First-principles data

| Formula | Space group | Functional | Volume per atom [A^3/atom] |
|---|---|---|---|
| SnSi₃ | P3m1, No. 156 | PBE | 24.0 |